First-principles data

Calculations on orthorhombic FeCoC (P2<sub>1</sub>2<sub>1</sub>2) (superlattice with 2/2 periodicity) with PBEsol yield a calculated energy gap of 0.0 eV.
Calculations on monoclinic Zn<sub>2</sub>InGaP<sub>2</sub>O<sub>2</sub> (Pm) (superlattice with 2/2 periodicity) with HSE06 (remark: doubtful) yield a calculated energy gap of 0.2 eV.